| Compound | System | Theory | Remark | E$_{seg}$ relative to a substitutional site in bulk NiSi (negative if bound) [eV] |
|---|---|---|---|---|
| C substitution for Si at the (111) TB in MnP-type NiSi | substituting on the most compressed Si site, one solute atom per 1.14 nm² | r2SCAN | not checked against measurements | -0.26 |